{"formula": "amorphous oxide of In and Ga in the atomic ratio 3:1", "case": "In atom (with a share of the trapped electrons; neighbours O at 2.11, 2.13, 2.16 and 2.40 Å; nearest metal In at 2.86 Å; 1.75 Å from the defect) at an O vacancy with one H 3.2 Å away (charge -1; as H on metal; the missing O was bonded to 4 In; the metals nearest to the vacant site are In at 1.8 Å, In at 1.8 Å, In at 2.4 Å, In at 3.8 Å and In at 3.8 Å)", "xc": "HSE06 ΔSCF on r2SCAN geometries", "remark": "not checked against measurements; a learned potential made the glass; metals trap two of the electrons, and in HSE06 such forms are almost never as stable as charge +1; without the cell's charged background, about 0.2 eV higher per unit of positive charge", "In 3d chemical shift in binding energy, referenced to the average of all In sites in the defect-free film [eV]": -0.81}
{"formula": "a-SiO₂ on a-InGaZnO₄ (model 2)", "case": "In atom (bonded to 5 O at 2.06 to 2.27 Å and 1 F at 2.37 Å; bonded to the added F; 2.6 Å into the amorphous InGaZnO4 from the interface) at an O vacancy with added F (charge +1; 1.9 Å into the amorphous InGaZnO4 from the interface) in a stack", "xc": "r2SCAN ΔSCF on HSE06 geometries", "remark": "atoms' shifts narrowly missed their lab check; one small model of the interface", "In 3d chemical shift from the average binding energy in the bulk-like region of the amorphous InGaZnO₄ in the absence of the defect [eV]": 0.32}
{"formula": "amorphous In-Zn oxide (In:Zn = 2:1)", "case": "In atom (with a share of the trapped electrons; neighbours O at 2.11, 2.14, 2.17 and 2.19 Å; nearest metal In at 2.92 Å; 4.39 Å from the defect) at interstitial H (charge -1; as a hydroxyl; nearest metals Zn at 2.5 Å, Zn at 2.6 Å, Zn at 2.6 Å, In at 2.7 Å and In at 2.8 Å)", "xc": "LAK ΔSCF on r2SCAN geometries", "remark": "not checked against measurements; a learned potential made the glass; it may ionize in a larger cell; metals trap two of the electrons, and in HSE06 such forms are almost never as stable as charge +1; without the cell's charged background, about 0.2 eV higher per unit of positive charge", "In 3d chemical shift in binding energy, referenced to the average of all In sites in the defect-free film [eV]": -0.22}